{"compound": "GaPdS3", "space_group": "#166", "method": "r²SCAN+rVV10", "net magnetic moment μ [μB/atom]": 0.00}
{"compound": "TaRuAgO5", "space_group": "#29", "method": "DFT-r2SCAN", "net magnetic moment μ [μB/atom]": 0.00}
{"compound": "Al3YSe6", "space_group": "#3", "method": "r²SCAN+rVV10", "net magnetic moment μ [μB/atom]": 0.00}
{"compound": "ZrMgLu3N5", "space_group": "#156", "method": "DFT-r2SCAN", "net magnetic moment μ [μB/atom]": 0.00}
{"compound": "Bi3CrAs", "space_group": "#15", "method": "r²SCAN+rVV10", "remark": "the magnetic order is undecided", "net magnetic moment μ [μB/atom]": 0.00}
{"compound": "VCrAlBe3O8", "space_group": "#11", "method": "r²SCAN+U", "net magnetic moment μ [μB/atom]": 0.00}
{"compound": "AgZr2Si", "space_group": "#85", "method": "DFT-r2SCAN", "remark": "the magnetic order is undecided", "net magnetic moment μ [μB/atom]": 0.06}
{"compound": "CrWN2", "space_group": "Cmcm", "method": "DFT-r2SCAN", "net magnetic moment μ [μB/atom]": 0.00}
{"compound": "As2O3", "space_group": "#4", "method": "HSE06+D3", "net magnetic moment μ [μB/atom]": 0.00}
{"compound": "Li4Ga3AlGe4", "space_group": "P-4m2", "method": "DFT-r2SCAN", "net magnetic moment μ [μB/atom]": 0.00}
{"compound": "Mo5NiP2", "space_group": "C2", "method": "r²SCAN+rVV10", "net magnetic moment μ [μB/atom]": 0.00}
{"compound": "MnReGe2", "space_group": "#194", "method": "DFT-r2SCAN", "remark": "the magnetic order is undecided", "net magnetic moment μ [μB/atom]": 0.73}
{"compound": "GaZn3N3", "space_group": "#194", "method": "DFT-r2SCAN", "net magnetic moment μ [μB/atom]": 0.00}
{"compound": "NbSe", "space_group": "#11", "method": "r²SCAN+rVV10", "net magnetic moment μ [μB/atom]": 0.00}
{"compound": "RuSc2FeTe6", "space_group": "#6", "method": "r²SCAN+rVV10", "net magnetic moment μ [μB/atom]": 0.01}
{"compound": "MgSiO3", "space_group": "#67", "method": "DFT-r2SCAN", "net magnetic moment μ [μB/atom]": 0.00}
{"compound": "PdIrMn2", "space_group": "#123", "method": "DFT-r2SCAN", "net magnetic moment μ [μB/atom]": 0.08}
{"compound": "Sr2O(O3)", "space_group": "Cmcm", "method": "DFT-r2SCAN", "net magnetic moment μ [μB/atom]": 0.00}
{"compound": "Cs2SiH6", "space_group": "Fm-3m", "method": "DFT-r2SCAN", "net magnetic moment μ [μB/atom]": 0.00}
{"compound": "SnCo5Mn2", "space_group": "#65", "method": "DFT-r2SCAN", "net magnetic moment μ [μB/atom]": 1.87}
{"compound": "Ru2NdO5", "space_group": "#15", "method": "DFT-r2SCAN", "remark": "4f moments left out", "net magnetic moment μ [μB/atom]": 0.00}
{"compound": "CrMg2O4", "space_group": "#57", "method": "DFT-r2SCAN", "net magnetic moment μ [μB/atom]": 0.00}
{"compound": "PtZnAg2S4", "space_group": "#166", "method": "r²SCAN+rVV10", "net magnetic moment μ [μB/atom]": 0.00}
{"compound": "V2SnO5", "space_group": "#15", "method": "r²SCAN+U+rVV10", "net magnetic moment μ [μB/atom]": 0.50}